Simulation summary

Crystal	System	Functional	Remark	⁶⁷Zn quadrupole coupling C_Q (eQV_zz/h) [MHz]	EFG asymmetry parameter η
a-InGaZnO₄ obtained at a quenching rate of 3 K ps⁻¹	Zn atom (bonded to 4 O at 1.92 to 2.06 Å), no defects, quench #2	r2SCAN	such values missed their lab check; a learned potential made the glass	-20.0	0.73